First-principles data

Compound, Space group, System, Method, Remark, Result
orthorhombic Ni4 Sn1 Y1, "Cmmm, No. 65", -, PBEsol+SOC, -, calculated band gap 0.00 eV
cubic Co1 Mn1 Sn1 Ti1, "F-43m, No. 216", -, MACE-MPA-0 (machine-learned potential), -, heat of formation -0.25 eV/atom
tetragonal B2 Ge1 Mg1 N4, "I-42m, No. 121", -1.2% [100] uniaxial strain, GLLB-SC, -, calculated lowest direct band-gap energy E_dir 5.478 eV
Sr3CaCl8, Pm-3m, -, rVV10, -, conduction-band effective mass 0.49 m_e
Cd2Zn3O5, Imm2, -, r²SCAN, without LO-TO splitting, highest-frequency Γ mode without LO–TO splitting 543 cm⁻¹
orthorhombic Ge1 In1 La1 Zn2, "Imm2, No. 44", -, r²SCAN, -, volume per atom 21.2 Å^3/atom
cubic Cd3 In4 Mg1 Pt4, "P-43m, No. 215", -, r²SCAN, -, density 10.27 g cm⁻³; average nearest-neighbor distance ⟨dNN⟩ 2.748 angstrom; lattice parameter along the a axis 6.374 angstrom; mean nearest-neighbour (NN) distance of magnesium for a coordination number of 4 2.722 angstrom; mean nearest-neighbour (NN) distance of cadmium for a coordination number of 4 2.773 angstrom
Ti₂CSi MAX phase, -, -, PBEsol, without LO-TO splitting, highest-frequency Γ mode without LO–TO splitting 649 cm⁻¹